First-principles data

Hg4SiO4 in C2/c
functional: r²SCAN+rVV10
computed minimum direct band gap: 1.81 eV

CaSn2Se4F2 in P-3m1
functional: r²SCAN
computed minimum direct band gap: 1.35 eV

KNaMoO4 in Pnma
functional: HSE
computed minimum direct band gap: 6.37 eV
computed electronic band gap E_g with SOC included: 6.36 eV
mass per unit volume: 3.05 g/cm3
ΔE vs. competing phases: 16 meV atom⁻¹

YbYI5 in C2/m
functional: r²SCAN+rVV10
computed minimum direct band gap: 0.47 eV

La2WO5 in Cm
functional: r²SCAN
computed minimum direct band gap: 1.29 eV

Fe3ScO6 in C2/c
functional: HSE
computed minimum direct band gap: 3.50 eV
mass per unit volume: 4.55 g/cm3
ΔE vs. competing phases: 50 meV atom⁻¹

BiB3O6 (BiBO) in C2
functional: HSE
computed minimum direct band gap: 5.84 eV

La4CuTi2O11 in Amm2
functional: HSE
computed minimum direct band gap: 2.82 eV
mass per unit volume: 5.58 g/cm3
ΔE vs. competing phases: 150 meV atom⁻¹

RbNaCrSe2 in P21/m
functional: HSE
computed minimum direct band gap: 2.66 eV

Al2BiSb in P-4m2
functional: r²SCAN+rVV10
computed minimum direct band gap: 0.63 eV

half-Heusler ScPdBi in F-43m
functional: HSE
computed minimum direct band gap: 0.58 eV

Rh2ZrS5 in P-1
functional: r²SCAN+rVV10
computed minimum direct band gap: 0.37 eV

SiSe in P-1
functional: r²SCAN+rVV10
computed minimum direct band gap: 0.27 eV

AlSi3N5 in Cmc2_1
functional: r²SCAN
computed minimum direct band gap: 2.98 eV

Ca2TiReO6 in P2_1/c
functional: HSE
computed minimum direct band gap: 1.79 eV
mass per unit volume: 5.97 g/cm3
ΔE vs. competing phases: 2 meV atom⁻¹

LiAl2Mo3O8 in R-3m
functional: r²SCAN+U
computed minimum direct band gap: 2.94 eV